beta-niobium oxynitride / r²SCAN / electric field gradient V_zz at Nb -5.01 ×10²¹ V/m² / (V_xx − V_yy)/V_zz at the Nb site 0.86 / Nb quadrupolar coupling magnitude 38.8 MHz / highest nuclear quadrupole resonance frequency of niobium 6.05 MHz / electric field gradient V_zz at O -2.79 ×10²¹ V/m² / (V_xx − V_yy)/V_zz at the O site 0.94
NaTl2CuF8 [P-1] / r²SCAN / magnetic moment 0.0 μB per atom
scheelite-type NH₄ReO₄ / r²SCAN+SOC / magnitude of the valence-band spin splitting 0.00 meV / spin-splitting parameter α of the valence band 0.00 eV Å / CB spin splitting 0.00 meV / k-linear conduction-band spin-splitting coefficient 0.00 eV Å
Tl3PbI5 [P212121] / r²SCAN+rVV10 / E_form -0.7 eV/atom
LiBaPuS₃ [P2₁/m] / r²SCAN+rVV10 / calculated VBM–CBM gap 0.5 eV
RhIr2Sn4 [C2/m] / r²SCAN / DOS at E_F with SOC 0.39 per eV per atom
KHoW2O8 [C2/c] / r²SCAN / mean K Bader volume 18.2 Å^3 / mean Ho Bader volume 12.7 Å^3 / mean W Bader volume 9.1 Å^3 / mean O Bader volume 13.4 Å^3
TaV₂Co₅ [I4/mmm] / r²SCAN / magnetic moment 1.0 μB per atom